DFT results

HSEsol gives double perovskite Cs$_{2}$AgInF$_{6}$ (species: Ag) an energy to give off solid Ag of 0.91 eV per Ag atom and a mass that the first step gives off as Ag of 9.0 %.